Simulation summary

zinc-blende GaAs (F-43m), N on As's site next to S on As's site, charge 0, spin 1/2, about Cs symmetry, nucleus: As with 4 Ga at 2.44 to 2.55 Å, 2.55 Å from the atom with the most spin, mean of 2 alike / PBEsol on HSE06 geometries (remark: this charge is never the stable one; probably depends on the cell's size; the isotropic part lacks core polarization; in a test radical the isotropic part was over 25% off the all-electron value) / isotropic ⁷⁵As hyperfine coupling a: 111 MHz / axial ⁷⁵As hyperfine coupling b (A∥ = a + 2b): 10.8 MHz